Simulation summary

scheelite-type BaMoO₄ was studied in WC, where its formation energy equals -2.75 eV per atom. Experiment gives BaMoO4 (I41/a) a formation enthalpy of -1507.5 kJ/mol (298 K).